Simulation summary

compound & symmetry & case & method & remark & result \\
\hline
tetragonal Mo5Si3 & I4/mcm & interstitial Cl atom & RPBE & not checked against measurements; a host atom left its site as it relaxed & formation energy above that of the most favorable Cl site, at the Mo-rich extreme where the formation energy of a native defect falls to zero 3.30 eV; formation energy above that of the most favorable Cl site, at the Si-rich extreme where the formation energy of a native defect falls to zero 3.29 eV; E_f − E_f,min for Cl sites at mid-range chemical potentials 2.81 eV \\
cubic Ag & Fm-3m & substitutional Cl atom & PBEsol & not checked against measurements & formation energy above that of the most favorable Cl site 0.00 eV \\
cubic Al2Y & Fd-3m & Cl incorporated on the Y sublattice & r²SCAN & not checked against measurements & formation energy above that of the most favorable Cl site, at the Al-rich extreme where the formation energy of a native defect falls to zero 0.00 eV; formation energy above that of the most favorable Cl site, at the Y-rich extreme where the formation energy of a native defect falls to zero 1.89 eV; E_f − E_f,min for Cl sites at mid-range chemical potentials 0.00 eV \\
hexagonal Ti5Si3 & P63/mcm & Cl incorporated on the Si sublattice & r²SCAN & not checked against measurements & formation energy above that of the most favorable Cl site, at the Ti-rich extreme where the formation energy of a native defect falls to zero 0.32 eV; formation energy above that of the most favorable Cl site, at the Si-rich extreme where the formation energy of a native defect falls to zero 2.94 eV; E_f − E_f,min for Cl sites at mid-range chemical potentials 1.63 eV \\
monoclinic CuAl & C2/m & off-center substitutional Cl at the Cu site, Cu(4i) site with d_NN = 2.38 Å (to Al), cell angle β = 125° & r²SCAN & not checked against measurements; a host atom left its site as it relaxed & formation energy above that of the most favorable Cl site, at the Cu-rich extreme where the formation energy of a native defect falls to zero 0.29 eV; formation energy above that of the most favorable Cl site, at the Al-rich extreme where the formation energy of a native defect falls to zero 0.00 eV; E_f − E_f,min for Cl sites at mid-range chemical potentials 0.00 eV \\
orthorhombic Ni5Al3 & Cmmm & off-center substitutional Cl at the Ni site, Ni on Wyckoff site 4h, axes chosen so that a < b & RPBE & not checked against measurements & formation energy above that of the most favorable Cl site, at the Ni-rich extreme where the formation energy of a native defect falls to zero 0.67 eV; formation energy above that of the most favorable Cl site, at the Al-rich extreme where the formation energy of a native defect falls to zero 0.14 eV; E_f − E_f,min for Cl sites at mid-range chemical potentials 0.24 eV \\
orthorhombic TiSi2 & Fddd & Cl incorporated on the Si sublattice, axes labelled so that c > b > a & r²SCAN & not checked against measurements & formation energy above that of the most favorable Cl site, at the Ti-rich extreme where the formation energy of a native defect falls to zero 0.00 eV; formation energy above that of the most favorable Cl site, at the Si-rich extreme where the formation energy of a native defect falls to zero 0.21 eV; E_f − E_f,min for Cl sites at mid-range chemical potentials 0.00 eV \\
hexagonal NbSi2 & P6222 & Cl incorporated on the Si sublattice & PBEsol & not checked against measurements & formation energy above that of the most favorable Cl site, at the Nb-rich extreme where the formation energy of a native defect falls to zero 0.00 eV; formation energy above that of the most favorable Cl site, at the Si-rich extreme where the formation energy of a native defect falls to zero 1.15 eV; E_f − E_f,min for Cl sites at mid-range chemical potentials 0.00 eV \\